Computed values

ClCs4I4Tl (I4, #79), uniaxially strained by +1.6% along [100], zero transverse strain
functional: LAK
calculated direct band gap: 4.033 eV